First-principles data

1. WPtTe$_4$ in Cm: rev-vdW-DF2 mean distance from the Pt site to its 6 nearest neighbours 2.726 Å
2. Pt$_3$SSe$_4$Te in Cm: PBE+D3(BJ) mean distance from the Pt site to its 6 nearest neighbours 2.560 Å
3. ordered PtS$_{1.25}$Se$_{0.75}$ in Cm: PBEsol mean distance from the Pt site to its 6 nearest neighbours 2.423 Å
4. IrCo$_2$PtSi$_4$ in Pm: PBEsol mean distance from the Pt site to its 6 nearest neighbours 2.469 Å
5. Pt5S3Se7 in Cm: PBE+D3(BJ) mean distance from the Pt site to its 6 nearest neighbours 2.489 Å
6. Pt$_4$S$_3$Se$_4$Te in Cm: r2SCAN+D3(BJ) mean distance from the Pt site to its 6 nearest neighbours 2.520 Å
7. PtSSe in Cm: rVV10 mean distance from the Pt site to its 6 nearest neighbours 2.503 Å
8. PtGe$_3$Se$_2$Te$_2$ in C2/m: PBEsol mean distance from the Pt site to its 6 nearest neighbours 2.660 Å